Calculations on a (010)-oriented Sc₄HfN₅ surface in Immm (d_slab = 6.7 Å) with HSE06 yield a density of states within about 0.2 eV of the Fermi energy of 0.145 states/eV per atom.

Calculations on RhNi₄Cu₄ in I4/mmm with r2SCAN yield a density of states within about 0.2 eV of the Fermi energy of 1.041 states/eV per atom, a spin polarisation of the electronic states near the Fermi level of -58.17 % and a maximum spin magnetic moment on a single atom of 0.636 μ_B.

Calculations on a (112̄0)-oriented Mg₇Pd₂Ag surface in P3m1 (d_slab = 6.9 Å) with HSE06 (remark: doubtful: the cell's symmetry or starting geometry may have kept it from a lower structure) yield a density of states within about 0.2 eV of the Fermi energy of 0.431 states/eV per atom.

Calculations on a (010)-oriented Pd₃CuGa₂ surface in Ibam (d_slab = 13.1 Å) with HSE12s yield a density of states within about 0.2 eV of the Fermi energy of 0.237 states/eV per atom.

Calculations on a (110)-oriented BaAg₂Sb₂ surface in P4/nmm (d_slab = 9.5 Å) with r2SCAN yield a density of states within about 0.2 eV of the Fermi energy of 0.450 states/eV per atom.

With r2SCAN, we obtain for a (112̄0)-oriented TaMo₅ surface in P3̄m1 (d_slab = 6.7 Å) (remark: doubtful) a density of states within about 0.2 eV of the Fermi energy of 0.908 states/eV per atom.

Calculations on the (11-20) surface of ScRu2CoGa4 in R-3m (4.2 Å film) with HSE06 yield a density of states within about 0.2 eV of the Fermi energy of 0.302 states/eV per atom, a spin polarisation of the electronic states near the Fermi level of -6.54 % and a maximum spin magnetic moment on a single atom of 1.976 μ_B.

Calculations on a (100)-oriented BaPd₂P₄ surface in I4/mmm (d_slab = 10.2 Å) with PBEsol yield a density of states within about 0.2 eV of the Fermi energy of 0.217 states/eV per atom.

With r²SCAN+SOC, we obtain for a (101)-oriented Mg₂Y₃Sc surface in P4/mmm (d_slab = 3.5 Å) a density of states within about 0.2 eV of the Fermi energy of 2.165 states/eV per atom.

Calculations on a (0001) slab of Mg₃YCu₃ (roughly 9 angstroms thick, using the ordered phase's crystallographic axes, outermost magnesium atoms replaced by lithium) with HSE12s yield a density of states within about 0.2 eV of the Fermi energy of 0.472 states/eV per atom.

Calculations on a (110)-oriented Sc₂Au₃Ag surface in P4mm (d_slab = 12.4 Å) with SCAN+rVV10 yield a density of states within about 0.2 eV of the Fermi energy of 0.530 states/eV per atom.

With HSE12, we obtain for a (100) slab of YCo₂BGe (roughly 7 angstroms thick, using the ordered phase's crystallographic axes, outermost cobalt atoms replaced by copper) a density of states within about 0.2 eV of the Fermi energy of 0.254 states/eV per atom.

With HISS, we obtain for the (110) surface of Sc4Zr5 in I4/mmm (6.7 Å film) a density of states within about 0.2 eV of the Fermi energy of 1.373 states/eV per atom.

Calculations on CeRuSi₃ in I4mm with r2SCAN yield a density of states within about 0.2 eV of the Fermi energy of 0.694 states/eV per atom.

With r2SCAN, we obtain for the (100) surface of Ti3MoC4 in I4/mmm (8.6 Å film) a density of states within about 0.2 eV of the Fermi energy of 0.224 states/eV per atom.

Calculations on a (100)-oriented Zr₂Zn₃ surface in P4/mbm (d_slab = 9.7 Å) with HSE06 yield a density of states within about 0.2 eV of the Fermi energy of 0.473 states/eV per atom.